compound; space group; functional; mean distance from Ti to its 2 nearest neighbours [Å]
CNb₂Ti; #31; DFT (r2SCAN); 2.083